First-principles data

At the optB88-vdW level, VFePdNi in P2/m (on the lattice of MnFePdNi) shows a density of states within about 0.2 eV of the Fermi level of 1.042 states/eV per atom, a mean Fermi velocity of 2.609 10⁵ m/s, a spin polarisation near the Fermi level of -11.35 % and a largest spin moment on one atom of 2.449 μB.
According to DFT (r2SCAN), CaRhFeAsP in Imm2 (applied [010]–[001] shear of +1.5%) has a density of states within about 0.2 eV of the Fermi level of 0.409 states/eV per atom, an energy relative to the unstrained cell of 0.394 meV/atom and a shear stress of 0.500 GPa.
At the DFT (r2SCAN) level, Au3AgSn3 in Cm (+0.5% (100) biaxial strain) shows a density of states within about 0.2 eV of the Fermi level of 0.348 states/eV per atom, an energy relative to the unstrained cell of 0.298 meV/atom and a mean in-plane stress, positive in tension of 0.371 GPa.
According to mBEEF, simple cubic BaBiO3 (at p = 16 GPa) has a density of states within about 0.2 eV of the Fermi level of 0.137 states/eV per atom.
According to BEEF-vdW, TaSi3C4 in Amm2 (at p = 6 GPa) has a density of states within about 0.2 eV of the Fermi level of 0.257 states/eV per atom.
At the BEEF-vdW level, UCo2Ni2In in Imm2 shows a density of states within about 0.2 eV of the Fermi level of 0.866 states/eV per atom.
According to LAK, Ca2N2Br in C2/c (+1% (010) biaxial strain) (remark: doubtful: the average over energy may be far from the value at the Fermi level itself, and can even change the other way) has a density of states within about 0.2 eV of the Fermi level of 0.328 states/eV per atom.
According to rSCAN, a 2D slab of NbSeTe has a density of states within about 0.2 eV of the Fermi level of 1.012 states/eV per atom.
At the DFT-PBEsol level, Mn2CoGe in F-43m (remark: doubtful) shows a density of states within about 0.2 eV of the Fermi level of 0.827 states/eV per atom, a mean Fermi velocity of 1.244 10⁵ m/s, a spin polarisation near the Fermi level of 97.35 % and a largest spin moment on one atom of 2.579 μB.
According to SCAN, PtPdGeSi in Pm has a density of states within about 0.2 eV of the Fermi level of 0.248 states/eV per atom.
According to DFT (LDA), SbSe2 in P63/mmc has a density of states within about 0.2 eV of the Fermi level of 0.571 states/eV per atom.
According to rev-vdW-DF2, PtInPb in P4/nmm has a density of states within about 0.2 eV of the Fermi level of 0.369 states/eV per atom.